Task: estimate the PET-OMat-S+D3(BJ) (machine-learned potential) result for monoclinic Ba<sub>2</sub>UAg<sub>2</sub>S<sub>5</sub> (C2/m).
Answer: formation enthalpy -1.42 eV/atom